DFT results

substitutional N on an O site with added F near the amorphous Al2O3/amorphous InGaZnO4 interface, z = 6.5 Å into amorphous InGaZnO4, with z = 0 at interface 1 by DFT-r2SCAN (remark: one site in one model; includes a wider rearrangement of the stack; not checked against measurements) -> E_bind (> 0 if bound) relative to interstitial F 6.3 Å into amorphous InGaZnO4, E_F at CBM (a-InGaZnO4) -0.39 eV